Compound, Case, Theory, Remark, Result
(101)-oriented alpha-cristobalite SiO₂ with a silanol number of 4.9 OH/nm2 (all single silanols), "reaction O-AlMeCl* + H → O-AlCl* + CH4 (ligand's removal by a hydrogen atom; following O-H* + AlMe2Cl → O-AlMeCl* + CH4; the grafted Al is bonded to one O and one OH of the surface), cell area 1.63 nm²", r2SCAN+rVV10, -, top of the slab's occupied states referenced to vacuum before the step -7.32 eV; energy of the slab's lowest unoccupied state relative to the vacuum level before reaction -1.82 eV; change in the slab's outward dipole per supercell on going from the initial surface to the saddle point 0.00 e Å
"rearranged form of bare monoclinic HfO2(001), then modified (added HCl: 5.7 per nm²)", "recoil ejection of HfCl2 from the surface, whole HfCl₂ group kicked away from the surface along its normal, ligands shared with neighbours included, 5 Hf-O and 1 Cl-Hf surface bonds, Hf 2.20 Å below the topmost atom, 1.06 nm² slab cell at 0 K", r²SCAN, not checked against measurements, unrelaxed removal energy of neutral HfCl₂ (all atoms fixed) 17.30 eV